Computed values

crystal, symmetry, system, expt., theory, remark, result
RuNiSi4, "C2/m, #12", "(100) facet, slab thickness = 12.5 Å", -, DFT-PBE, -, mean distance to the nearest neighbour 2.341 Å; distance between the film's outermost nuclei 10.82 Å; shortest distance between two atoms 2.300 Å
CaMg3F8, "Pm-3m, #221", -, -, DFT-PBE, -, density 3.245 g/cm³; mean distance to the nearest neighbour 2.210 Å; lattice constant a 5.137 Å; mean distance from Ca to its 8 nearest neighbours 2.296 Å; mean distance from Mg to its 8 nearest neighbours 2.202 Å
TaNbP2, "Cm, #8", "silicon replacing phosphorus (site 7 of 8), x_Si = 12.5%", -, optB88-vdW, doubtful, density of states within about 0.4 eV of the Fermi level 0.351 states/eV per atom
TiMoTe4, "P-6m2, #187", "antimony replacing tellurium (next to 3 Mo), biaxial ε∥ = +1.5% on (0001), 25% Sb", -, r2SCAN+rVV10, -, density of states within about 0.4 eV of the Fermi level 0.705 states/eV per atom
Ca3MgF8, "Pm-3m, #221", -, -, DFT-PBE, -, density 3.140 g/cm³; mean distance to the nearest neighbour 2.281 Å; lattice constant a 5.392 Å; mean distance from Ca to its 8 nearest neighbours 2.363 Å; mean distance from Mg to its 8 nearest neighbours 2.254 Å
SnGe, "P3m1, #156", "bismuth replacing tin (site 3 of 4), x_Bi = 25%", -, DFT-PBEsol, -, density of states within about 0.4 eV of the Fermi level 0.353 states/eV per atom
Rh3Pt, "Pm-3m, #221", -, -, DFT-PBEsol, -, "density of states within about 0.4 eV of the Fermi level 1.487 states/eV per atom; Drude plasma energy (mean over directions) 9.237 eV; resistivity times mean free path, ρλ (mean over directions) 3.402 10⁻¹⁶ Ω m²; energy of mixing from Pt and Rh in the Fm-3m structure -15.86 meV/atom"
SiGeO4, I41md, "(110) surface, 8.6 Å film", -, SevenNet-0 (machine-learned potential), -, surface energy 0.82 J/m²
Ta2TiC3, "Immm, #71", -, -, DFT-PBE, -, volume 10.9 Å³ per atom
HfTiN2Cl2, "P21/m, #11", "sheet, 1 layer thick", -, vdW-DF-cx, -, ionization potential 6.41 eV
GeSi2, C2/m, "(110) surface, 11.1 Å film, hydrogen-capped", -, DFT-PBE, -, electron affinity 3.57 eV
WC-type VN, -, "(11-20) facet, slab thickness = 8.1 Å", VN (Fm-3m): work function = 3.56 eV, WC, -, work function 3.85 eV
cubic BAs, F-43m, "neutral As interstitial, 32-atom cell, As-rich", -, DFT-r2SCAN, -, defect formation energy 8.17 eV
Bh CoPt, P-6m2, "(11-20) surface, 6.7 Å film", -, DFT (LDA), -, density of states within about 0.2 eV of the Fermi level 1.489 states/eV per atom; spin polarisation near the Fermi level -65.62 %; largest spin moment on one atom 1.914 μB
ZrNF, "F-43m, #216", "(110) facet, slab thickness = 7.3 Å", -, AM05, -, ionization potential 5.10 eV
Hf4PdCd, "C2/m, #12", "(100) facet, slab thickness = 11.8 Å", -, DFT-PBEsol, -, density of states within about 0.2 eV of the Fermi level 1.363 states/eV per atom